Task: estimate the r2SCAN+rVV10 result for a Hf dopant on a Ti site in C15 TiCo2 (1 in every 8 substituted).
Answer: density of states within about 0.4 eV of the Fermi energy 1.299 states/eV per atom

Task: estimate the LDA result for CuInS2 (11-20) (space group R3m, No. 160) (3.9 Å thin film).
Answer: calculated lowest direct bandgap 1.473 eV
In the lab, bulk CuInS2 (chalcopyrite, I-42d) shows a band gap of 1.5 eV.

Task: estimate the r2SCAN+SOC result for the (110) surface of IrPdCuGa (space group F-43m) (10.6 Å film).
Answer: calculated band gap E_g 0.00 eV

Task: estimate the GGA-PBEsol result for Rh5PtNi2 (space group Cm).
Answer: density of states within about 0.4 eV of the Fermi energy 1.533 states/eV per atom, degree of spin polarisation around E_F -7.86 % and maximum local spin moment 0.679 Bohr magnetons

Q: What does r²SCAN give for a neutral Si vacancy (site 1 of 4) in SnGe11Si4 (space group P1, No. 1) (32 atoms per supercell)?
A: The average outward relaxation of the first-neighbor shell around the defect is -0.057 Å and the maximum atomic displacement in the host lattice is 0.256 Å.

Task: estimate the r²SCAN result for Ga substituting for Zn in AgZn2AlS4 (space group I-42m) (1 in 8).
Answer: substitution energy 1.72 eV

Q: What does r2SCAN+D3(BJ)-ATM give for a Bi dopant on a Hf site in CsRbAg2HfSe4 (space group P2, No. 3) (1 in every 4 substituted)?
A: The substitution energy is 5.19 eV.

Q: What does r²SCAN give for a (001) thin film of Nb (thickness of about 14 Å, with substitution of the outermost Nb by Ta)?
A: The vacuum work function is 4.90 eV.

Q: What does HSE06 give for a (10-10) thin film of MgSc2SnO6 (thickness ≈ 9 Å, indices referred to the ordered cell, Ga substituted for the outermost Sc)?
A: The EA is 4.58 eV.

Q: What does r²SCAN give for RbK2OsO4 (100) (space group I-4m2, No. 119) (15.8 Å thin film)?
A: The net magnetization is 0.12 μB/atom.

Task: estimate the HSE12 result for a Zn dopant on an In site in antiperovskite Ni3InN (1 in every 8 substituted).
Answer: density of states within about 0.4 eV of the Fermi energy 0.207 states/eV per atom

Q: What does GGA-PBEsol give for CoNi (space group P-3m1, No. 164)?
A: The lattice parameter along the a axis is 2.456 Å, the lattice constant c is 7.960 Å, the theoretical density is 9.396 g/cm^3, the average distance from each atom to its closest neighbor is 2.426 Å and the minimum interatomic distance is 2.406 Å.

Q: What does r²SCAN give for the (11-20) surface of BaSrPdAl (space group R3m) (6.6 Å film)?
A: The calculated band gap E_g is 0.00 eV.

Task: estimate the GGA-PBEsol result for an As dopant on a Se site in AgAlGeSe4 (space group I-4, No. 82) (1 in every 20 substituted).
Answer: total magnetic moment per cell 1 Bohr magnetons and maximum local spin moment 0.278 Bohr magnetons

Task: estimate the HSE06 result for YTiPt (space group P-62m, No. 189) (remark: doubtful: it includes the strain energy of another functional's geometry).
Answer: formation energy from the elements -0.90 eV per atom

Q: What does vdW-DF3-opt1 give for a neutral Si vacancy (site 4 of 6) in Si6GeSn5 (space group Cm, No. 8) (36-site supercell, all Δμ = 0 relative to the elemental phases) (remark: doubtful: it includes the strain energy of another functional's geometry)?
A: The energy of formation is 0.69 eV.